Simulation summary

compound	symmetry	system	functional	result
inverse perovskite potassium auride oxide	-	-	HSE06+D3(BJ)	calculated band gap E$_{g}$ 1.47 eV
ordered BiSbS$_{1.5}$Te$_{0.5}$Se	No. 8	-	DFT-r2SCAN	hole eff. mass (directional harmonic avg.) 0.283 m0
TiHfCN(11$\bar{2}$0) slab	No. 160	7.9 Å thick film	MACE-MPA-0 (machine-learned potential)	γ$_{surf}$ 2.96 J/m2
Ta$_{2}$NbTe$_{6}$(010) slab	No. 8	5.4 Å thick film	DFT-PBE	average nearest-neighbor distance ⟨d$_{NN}$⟩ 2.691 Å; height difference between the highest and lowest nuclei in the film 4.370 Å; shortest interatomic distance 2.588 Å